Computed values

According to DFT-r2SCAN, K on In's site in ZnInGaO4 in R3m (ordered model, charge -2) has an on-site force constant of K (softest direction) of 3.7 eV/Å², an on-site force constant of K (intermediate direction) of 9.5 eV/Å² and an on-site force constant of K (stiffest direction) of 9.5 eV/Å².